tetragonal Ca₅Ag₂Ge [I4/mcm]; DFT (r2SCAN); 4d orbital population per Ag atom (occupied states) 9.9; occupied Ag 4d band center relative to the Fermi level -5.15 eV; 4s orbital population per Ge atom (occupied states) 1.8; occupied Ge 4s band center relative to the Fermi level -7.90 eV; 4p orbital population per Ge atom (occupied states) 4.3; occupied Ge 4p band center relative to the Fermi level -1.61 eV
hexagonal Y₃IrAl₃Ge₂ [P6̄2m]; DFT (r2SCAN); 4s orbital population per Ge atom (occupied states) 1.3; occupied Ge 4s band center relative to the Fermi level -9.26 eV; 4p orbital population per Ge atom (occupied states) 3.1; occupied Ge 4p band center relative to the Fermi level -3.09 eV
cubic ordered Cs₀.₅Rb₁.₅O [Pn3̄m]; r2SCAN+rVV10; 5p orbital population per Cs atom (occupied states) 5.9; centroid of the occupied Cs 5p PDOS (E_VBM = 0) -8.34 eV; 4p orbital population per Rb atom (occupied states) 6.0; centroid of the occupied Rb 4p PDOS (E_VBM = 0) -11.38 eV; 2p orbital population per O atom (occupied states) 5.4; centroid of the occupied O 2p PDOS (E_VBM = 0) -0.43 eV
FrLiHgPo2 [Cmme]; r2SCAN+rVV10; 5d orbital population per Hg atom (occupied states) 9.9; centroid of the occupied Hg 5d PDOS (E_VBM = 0) -6.79 eV; 6p orbital population per Po atom (occupied states) 5.0; centroid of the occupied Po 6p PDOS (E_VBM = 0) -1.16 eV
monoclinic Ca₂Co₂CP₂ [C2/m]; DFT (r2SCAN); 3d orbital population per Co atom (occupied states) 7.9; occupied Co 3d band center relative to the Fermi level -2.79 eV; 2p orbital population per C atom (occupied states) 3.4; occupied C 2p band center relative to the Fermi level -4.08 eV; 3p orbital population per P atom (occupied states) 4.2; occupied P 3p band center relative to the Fermi level -3.92 eV
tetragonal Co₂WGa [P4/mmm]; DFT (r2SCAN); 4p orbital population per Ga atom (occupied states) 2.5; occupied Ga 4p band center relative to the Fermi level -4.78 eV
monoclinic CuAuSn₆ [C2/m]; DFT (r2SCAN); 5p orbital population per Sn atom (occupied states) 2.5; occupied Sn 5p band center relative to the Fermi level -2.85 eV
Cr3O(PO4)3 [P21/m]; r2SCAN+U; 3d orbital population per Cr atom (occupied states) 4.0; occupied Cr 3d band center relative to the Fermi level -3.12 eV; 3p orbital population per P atom (occupied states) 1.0; occupied P 3p band center relative to the Fermi level -5.84 eV; 2p orbital population per O atom (occupied states) 4.9; occupied O 2p band center relative to the Fermi level -3.71 eV
tetragonal SrAgGa₃ [I4mm]; DFT (r2SCAN); 4d orbital population per Ag atom (occupied states) 9.7; occupied Ag 4d band center relative to the Fermi level -5.39 eV; 4s orbital population per Ga atom (occupied states) 1.2; occupied Ga 4s band center relative to the Fermi level -6.17 eV; 4p orbital population per Ga atom (occupied states) 2.3; occupied Ga 4p band center relative to the Fermi level -2.96 eV
C10H12O3 [P-1]; r2SCAN+rVV10; 2p orbital population per C atom (occupied states) 2.7; centroid of the occupied C 2p PDOS (E_VBM = 0) -5.02 eV; 1s orbital population per H atom (occupied states) 0.6; centroid of the occupied H 1s PDOS (E_VBM = 0) -5.40 eV; 2p orbital population per O atom (occupied states) 4.5; centroid of the occupied O 2p PDOS (E_VBM = 0) -4.98 eV
monoclinic LiAuCl₄ [C2/c]; DFT (r2SCAN); 5d orbital population per Au atom (occupied states) 9.0; centroid of the occupied Au 5d PDOS (E_VBM = 0) -3.49 eV; 3p orbital population per Cl atom (occupied states) 5.4; centroid of the occupied Cl 3p PDOS (E_VBM = 0) -1.55 eV
tetragonal Rb₂KCdH₅ [I4/mcm]; DFT (r2SCAN); 4p orbital population per Rb atom (occupied states) 6.0; centroid of the occupied Rb 4p PDOS (E_VBM = 0) -10.55 eV; 3p orbital population per K atom (occupied states) 6.0; centroid of the occupied K 3p PDOS (E_VBM = 0) -13.76 eV; 4d orbital population per Cd atom (occupied states) 10; centroid of the occupied Cd 4d PDOS (E_VBM = 0) -7.45 eV
cubic PtAlGe [F4̄3m]; DFT (r2SCAN); 5d orbital population per Pt atom (occupied states) 9.0; occupied Pt 5d band center relative to the Fermi level -4.33 eV; 3p orbital population per Al atom (occupied states) 1.9; occupied Al 3p band center relative to the Fermi level -4.49 eV; 4s orbital population per Ge atom (occupied states) 1.4; occupied Ge 4s band center relative to the Fermi level -8.83 eV
hexagonal Ca₂Ni₁₂P₇ [P6̄]; DFT (r2SCAN); 3d orbital population per Ni atom (occupied states) 8.9; occupied Ni 3d band center relative to the Fermi level -2.48 eV; 3p orbital population per P atom (occupied states) 4.0; occupied P 3p band center relative to the Fermi level -5.24 eV
tetragonal Rb₂KSbSe₄ [I4̄2m]; r2SCAN+rVV10; 4p orbital population per Rb atom (occupied states) 6.0; centroid of the occupied Rb 4p PDOS (E_VBM = 0) -10.14 eV; 3p orbital population per K atom (occupied states) 6.0; centroid of the occupied K 3p PDOS (E_VBM = 0) -13.00 eV; 5s orbital population per Sb atom (occupied states) 1.4; centroid of the occupied Sb 5s PDOS (E_VBM = 0) -9.73 eV
orthorhombic YRuAl [Pnma]; DFT (r2SCAN); 4d orbital population per Y atom (occupied states) 2.0; occupied Y 4d band center relative to the Fermi level -2.34 eV; 4d orbital population per Ru atom (occupied states) 7.7; occupied Ru 4d band center relative to the Fermi level -1.95 eV; 3p orbital population per Al atom (occupied states) 2.0; occupied Al 3p band center relative to the Fermi level -2.95 eV